{"formula": "C-on-O substitutional defect near the amorphous HfO2/amorphous InGaZn4O7 heterointerface", "case": "0.2 Å into the amorphous HfO2 from interface 1", "xc": "r2SCAN", "remark": "one site in one model; one charge is only metastable; the same calculation in HSE06 missed its lab check", "(-1/-2) charge transition level above the a-InGaZn4O7 VBM [eV]": 1.57}